{"compound": "first intermediate in the aqueous cleavage of the Ge-S bond of Ge(OH)3-SGeH3 (a cluster model of sulfur-passivated germanium) by HF", "system": "3 further explicit waters, etchant at 1 mol/L, associative path; at this point: adduct", "method": "B3LYP-D4/C-PCM", "Ge-S distance (bond to the leaving group) [Å]": 2.238, "Ge-F distance (new bond) [Å]": 1.897, "angle between the new bond and the bond to the leaving group [degrees]": 94}